Simulation summary

* YAG (yttrium aluminum garnet) (Ia-3d), Ti_Y defect: DD-RSH-CAM distance from the Ti atom to its nearest neighbour, O (charge +1) 1.96 Å, displacement of the Ti atom from the lattice site (charge +1) 0.52 Å, distance from the Ti atom to its nearest neighbour, O (charge 0) 2.16 Å, displacement of the Ti atom from the lattice site (charge 0) 0.01 Å, distance from the Ti atom to its nearest neighbour, O (charge -1) 2.30 Å, displacement of the Ti atom from the lattice site (charge -1) 0.01 Å
* amorphous Si3N4 surface with 4.3 NH2 nm⁻² and 4.3 NH nm⁻², methylsilane adsorbed, 1.16 nm² cell, gas at 10 Pa: transition-state theory on r²SCAN+rVV10 (remark: not checked against measurements; one patch of a glass that a learned potential made; the slab has a lower form) log10 of the equilibrium fractional coverage by the intact molecule, ignoring reactions (250 °C) -8.4